At the DFT (r2SCAN) level, rubidium dihydrogen phosphite (100) (space group P2_1/c) (H termination above P, O, RbO and O, from the bulk band edges) shows an ionization potential of 7.0 eV.
At the hybrid DFT (HSE06) level, t-elemental selenium (11-20) (2 Se termination above Se, from the bulk band edges) shows an ionization potential of 5.4 eV. Measurements on Se (P3121) find an ionisation energy of 6 eV (photoemission threshold).
At the DFT (r2SCAN) level, Pr3NS3 (100) (space group Pnma) (S termination above Pr, from the bulk band edges) (remark: 4f levels left out) shows an ionization potential of 4.9 eV.
According to r2SCAN+rVV10, rhombohedral antimony(III) iodide (10-11) (I termination above I and Sb, from the bulk band edges) has an ionization potential of 6.2 eV.
According to DFT (r2SCAN), a (10-11)-oriented surface of Sr4IrO6 (strontium iridium oxide) (space group R-3c) (Sr termination above 2 O, from the bulk band edges) has an ionization potential of 3.1 eV.
At the hybrid DFT (HSE06) level, a (11-20)-oriented surface of LuCuO2 (lutetium copper oxide) (space group R-3m) (LuCuO2 termination above LuCuO2, from the bulk band edges) shows an ionization potential of 4.9 eV.
According to DFT (r2SCAN), orthorhombic perovskite strontium zirconium oxide (010) (space group Pnma) (O termination above Zr, from the bulk band edges) has an ionization potential of 6.0 eV.
At the hybrid DFT (HSE06) level, a (10-11)-oriented surface of LuNb6Cl18 (lutetium niobium chloride) (space group R-3) (Cl termination above 2 Cl, from the bulk band edges) shows an ionization potential of 5.6 eV.